At the DFT (r2SCAN) level, Pd substituting for Co in Fe5CoPt4 (Pmmm) (1 in 4) shows a substitution energy of -0.31 eV.